Simulation summary

We ran r²SCAN on SrRhGeSi2 (space group I4mm) and found that its states at the Fermi level per eV per atom of its element (Sr 4d) is 0.24, its states at the Fermi level per eV per atom of its element (Rh 4d) is 0.37, its states at the Fermi level per eV per atom of its element (Ge 4s) is 0.033, its states at the Fermi level per eV per atom of its element (Ge 4p) is 0.31 and its states at the Fermi level per eV per atom of its element (Si 3p) is 0.26.
We ran r2SCAN+rVV10 on C₆H₁₁NO₃ (space group P2₁, monoclinic) and found that its field gradient Vzz (N) is -3.73 ×10²¹ V/m², its field gradient's asymmetry (N) is 0.10, its quadrupole coupling size (N) is 1.85 MHz and its highest NQR line (N) is 1.43 MHz.
We ran r2SCAN+rVV10 on C₁₄H₁₆N₄O₃ (space group P1̄, triclinic) and found that its nearest neighbours (H–O) is 1.02 Å, its nearest neighbours (C–H) is 1.08 Å, its nearest neighbours (C–O) is 1.22 Å, its nearest neighbours (C–N) is 1.31 Å and its nearest neighbours (C–C) is 1.37 Å.
We ran r2SCAN+rVV10 on C24H24MnN2O8 (space group P-1) and found that its other spins edge below the valence band top is 1.77 eV and its other spins edge above the conduction band bottom is 0.01 eV.